Computed values

HfSnO4 (space group I-4m2), neutral V_Hf, 30-atom supercell, elemental reference states by DFT (LDA) (remark: doubtful: it includes the strain energy of another functional's geometry) → formation enthalpy 19.05 eV
Zr3AlS (space group Cmcm), neutral S_Al, 30-atom supercell, elemental reference states by r2SCAN+SOC → formation enthalpy -1.67 eV
Ta2NbSb (space group P42/mmc), neutral Ta_Sb, 32-atom supercell, elemental reference states by DFT-HSE06 (remark: doubtful: it includes the strain energy of another functional's geometry) → formation enthalpy 0.90 eV
BaCa3Se4 (space group P63/mmc), neutral Se vacancy (next to 3 Ba and 3 Ca), 48-atom cell, from the pure elements by DFT-r2SCAN → formation enthalpy 5.06 eV
SrAuZn11 (space group P-1), neutral V_Zn (next to 1 Au, 1 Sr and 12 Zn), 26-atom supercell, elemental reference states by SG4 (remark: doubtful: it includes the strain energy of another functional's geometry) → formation enthalpy 1.05 eV
Pd4Au3In2 (space group C2/m), neutral V_In, 36-atom supercell, elemental reference states by DFT-PBEsol (remark: doubtful) → formation enthalpy 2.84 eV
ordered Mg0.75Hg0.25S (space group Cmmm), neutral V_Hg, 32-atom supercell, elemental reference states by r2SCAN+D3(BJ) → formation enthalpy 2.08 eV
Bi4Sb2SeTe8 (space group P3m1), neutral Bi-on-Sb antisite (site 2 of 2), 45-atom cell, from the pure elements by SevenNet-l3i5+D3(BJ) (machine-learned potential) → formation enthalpy -0.26 eV
Sr2Pd3AuGa4 (space group P-4m2), neutral Au_i, 30-atom supercell, elemental reference states by PET-MAD-S 1.6 (machine-learned potential) → formation enthalpy 0.92 eV
ordered Sn0.4Si0.6 (space group Cm), neutral V_Sn (site 1 of 4), 30-atom host supercell, Si-rich regime by MACE-MPA-0 (machine-learned potential) (remark: doubtful: a label or description may not fit the structure that was computed) → formation enthalpy 0.81 eV
Sc4InGa3N8 (space group P3m1), neutral Ga vacancy (site 2 of 3), 48-atom cell, from the pure elements by DFT-PBEsol (remark: doubtful: the cell isn't fully relaxed) → formation enthalpy 6.62 eV
RbMg4Bi3 (space group P4/mmm), neutral Mg_i, 32-atom supercell, elemental reference states by vdW-DF3-opt1 (remark: doubtful: it includes the strain energy of another functional's geometry) → formation enthalpy 0.89 eV
Ba8Rh3Ag (space group R-3m), neutral V_Rh, 24-atom supercell, elemental reference states by PET-OMat-S (machine-learned potential) → formation enthalpy 0.12 eV
Cd2Sn3ZnO6 (space group Cm), neutral Cd vacancy (4-fold site), 24-atom cell, from the pure elements by HSE06+D3(BJ) (remark: doubtful: it includes the strain energy of another functional's geometry) → formation enthalpy 2.17 eV
TiMoSiC3 (space group P3m1), neutral V_Mo (site 2 of 2), 48-atom supercell, elemental reference states by DFT-PBEsol → formation enthalpy 3.31 eV
K3H2F (space group I4/mmm), neutral V_H, 30-atom supercell, elemental reference states by mBEEF (remark: doubtful: it includes the strain energy of another functional's geometry) → formation enthalpy 1.42 eV
MgAg3Ga3 (space group R-3), neutral Mg_i, 28-atom supercell, elemental reference states by DFT-r2SCAN → formation enthalpy -0.69 eV
ScV2AlO6 (space group R3), neutral H interstitial, 40-atom cell, from the pure elements by N12 (remark: doubtful: it includes the strain energy of another functional's geometry) → formation enthalpy 1.09 eV
bismoclite (BiOCl), neutral V_Cl, 24-atom supercell, elemental reference states by MACE-MPA-0 (machine-learned potential) (remark: doubtful: it includes the strain energy of another functional's geometry) → formation enthalpy 2.17 eV
Pd5Al3 (space group P63/mcm), neutral Xe_i, 32-atom host supercell, Al-rich regime by rSCAN (remark: doubtful: it includes the strain energy of another functional's geometry) → formation enthalpy 6.90 eV
CaRh2Ge2 (space group P4/nmm), neutral V_Ca, 30-atom supercell, elemental reference states by PET-OMat-S (machine-learned potential) → formation enthalpy 3.10 eV
Ga6PAs2Sb3 (space group P1), neutral V_Ga (site 6 of 6), 24-atom supercell, elemental reference states by PBEsol+D3(BJ) (remark: doubtful: it includes the strain energy of another functional's geometry) → formation enthalpy 2.57 eV
Zr3TaSe7Te (space group Cm), neutral Te interstitial, 36-atom cell, from the pure elements by BEEF-vdW (remark: doubtful: it includes the strain energy of another functional's geometry) → formation enthalpy 3.05 eV
HfWTi2O8 (space group C2/m), neutral Li interstitial, 36-atom cell, from the pure elements by r2SCAN+D3(BJ) → formation enthalpy -0.84 eV